DFT results

reaction W(CO)$_2$(N$_2$)(g) + e⁻ → W(CO)(N$_2$)⁻(g) + CO⁺(g) + e⁻; ωB97M-V//ωB97X-D3(BJ) (remark: not checked against measurements; spin-contaminated); thermochemical threshold energy at 0 K 15.20 eV
second transition state in the aqueous cleavage of the Ge-Ge bond of GeH3-GeH3 (a cluster model of germanium) by OH⁻, 3 further explicit waters, etchant at 1 mol/L, direct path with no adduct; at this point: H transfer; ωB97M-V/SMD//B3LYP-D4; intrinsic atomic orbital charge on the central Ge 0.78 e; intrinsic atomic orbital charge on the leaving Ge -0.04 e
clean W(110) single-crystal surface, ordered monolayer of the phosphonic acid C6H7O3P (R-PO(OH)2 → RPO3* + H2, R = phenyl), 3.54 molecules per nm², 1 per cell; BEEF-vdW on rev-vdW-DF2 geometries (remark: not checked against measurements); reaction energy per molecule (from the uncoated surface and the gas, negative if favourable) -3.24 eV; work function of the uncoated surface 5.06 eV
bare m-HfO$_2$($\bar{1}$11) surface, ligand transfer O* + PCl3 → O-PCl2* + Cl*, which hands Cl to a top Hf atom (originally bonded to 6 O), 1.31 nm² cell; RPBE//r²SCAN+rVV10 (remark: not checked against measurements; the ligand ends on another atom); activation barrier (from the adsorbed state) 0.07 eV; transition-state energy (relative to the separated reactants) 0.40 eV; reverse barrier 1.51 eV; overall barrier (largest rise from any state to a later one) 0.40 eV
α-Al$_2$O$_3$, Os at the Al position, charge -1, atom: O with 3 Al at 1.79 to 1.93 Å and 1 Os at 2.09 Å, 2.1 Å from the defect; PBEsol ΔSCF on r²SCAN geometries (remark: such values missed their lab check); core-level O 1s binding-energy shift (relative to the perfect crystal) -0.79 eV
SrAg$_2$Ge$_2$ (I4/mmm), averaged over orientations, single crystal with fully diffuse surfaces; RPBE + a Boltzmann size-effect model (remark: not checked against measurements; its bulk resistivity comes from a calculation that missed its lab check); thin-film resistivity at 295 K (5 nm thick) 32.8 μΩ cm; thin-film resistivity at 295 K (10 nm thick) 24.8 μΩ cm; thin-film resistivity at 295 K (20 nm thick) 20.4 μΩ cm; thin-film resistivity at 295 K (50 nm thick) 17.8 μΩ cm
an isolated pair of neutral V and Cs atoms, lowest electronic state found, classical scattering by the repulsive part of the potential, by centre-of-mass energy; scalar-relativistic r²SCAN (remark: not checked against measurements); momentum-transfer cross section (at 100 eV) 4.76 Å²; momentum-transfer cross section (at 300 eV) 2.90 Å²; momentum-transfer cross section (at 1000 eV) 1.50 Å²; momentum-transfer cross section (at 3000 eV) 0.775 Å²
the reaction Zn(C2H5)2F* + MoF5* → Mo(C2H5)F5* + Zn(C2H5)F* on Mo(110); r²SCAN+rVV10//rev-vdW-DF2 (remark: the same calculation in rev-vdW-DF2 missed its lab check; a bond is so stretched that an adsorbate may be little more than its pieces; the barrier may be far too high, as the path may not begin at the reactant's lowest pose; only an estimate, as no saddle converged; a reactant or product has no intact minimum); activation barrier from the separately adsorbed reactants 1.04 eV